{"compound": "BaMgAg2In2 intermetallic", "space_group": "C2/m, No. 12", "system": "Rb(Ba) defect, 1-in-4 replacement", "method": "PBEsol", "substitution energy [eV]": 1.26}
{"compound": "α-Ga2O3", "space_group": "R-3c", "method": "LDA", "theoretical smallest direct gap [eV]": 3.029, "experiment": "smallest direct gap = 5.3 eV (α (corundum))"}
{"compound": "Sc3Fe4Ge2Si2", "space_group": "Immm, No. 71", "system": "neutral V(Sc) defect (6-fold site), 33-atom host supercell", "method": "HSE06", "remark": "not the ground state", "density of states within about 0.4 eV of the Fermi level [states/eV per atom]": 0.330, "spin polarisation near the Fermi level [%]": -15.19, "net spin moment of the cell [μB]": 31.01, "largest spin moment on one atom [μB]": 2.944}
{"compound": "InSbSe3", "space_group": "Cmc21, No. 36", "method": "rVV10", "remark": "doubtful: the gap is so narrow that the bands may be inverted", "hole mass (harmonic mean over directions) [m_e]": 0.490}
{"compound": "actinium copper oxide Ac2Cu2O5", "space_group": "C2/m, No. 12", "method": "HSE06", "density of states within about 0.2 eV of the Fermi level [states/eV per atom]": 0.151}
{"compound": "Hf2PtSe3Te3", "space_group": "Cm, No. 8", "system": "2D form, 1L", "method": "r²SCAN+D3(BJ)", "remark": "doubtful: the cells may differ in a second way, such as a distortion that only some of them made, so their differences needn't come from the stated change", "ionization potential [eV]": 5.04}
{"compound": "Cr2Co3Ni3 intermetallic", "space_group": "Pmmm, No. 47", "system": "Ag(Ni) defect (next to 6 Co, 4 Cr and 2 Ni), 1-in-12 replacement", "method": "MACE-MPA-0 (machine-learned potential)", "substitution energy [eV]": 1.89}
{"compound": "Pd4Ag3 intermetallic", "space_group": "I4/mmm, No. 139", "system": "(001)-oriented surface, film thickness 14.0 Å", "method": "SG4", "work function [eV]": 4.30}
{"compound": "tantalum ruthenium silicide TaRu5Si4", "system": "(101) slab, thickness t ≈ 9 Å (ordered-cell indices)", "method": "PBEsol", "lattice constant a [Å]": 2.903, "lattice constant b [Å]": 15.60, "mean distance to the nearest neighbour [Å]": 2.438, "height between the outermost atoms [Å]": 7.621}
{"compound": "yttrium molybdenum nitride YMoN3", "space_group": "P21/m, No. 11", "system": "(110)-oriented surface, film thickness 6.0 Å", "method": "HISS+SOC", "theoretical band gap [eV]": 3.14}
{"compound": "K2Fe2AlGaH12", "space_group": "C2, No. 5", "method": "SevenNet-l3i5+D3(BJ) (machine-learned potential)", "remark": "doubtful: it relaxed to a cell whose proportions differ from the given one's by over 8%", "shear modulus (Hill average) [GPa]": 16.99, "Young's modulus (Hill average) [GPa]": 44.55, "highest zone-centre vibration of the computed cell [cm⁻¹]": 1661, "Poisson's ratio (Hill average)": 0.311, "longitudinal speed of sound in a polycrystal [km/s]": 4.789, "transverse speed of sound in a polycrystal [km/s]": 2.509}
{"compound": "Cu2SnSSe2", "space_group": "Cmc21, No. 36", "method": "PBEsol", "shear modulus (Hill average) [GPa]": 24.60, "Young's modulus (Hill average) [GPa]": 65.91, "Poisson's ratio (Hill average)": 0.340, "longitudinal speed of sound in a polycrystal [km/s]": 4.265, "transverse speed of sound in a polycrystal [km/s]": 2.102, "elastic Debye temperature [K]": 252.1}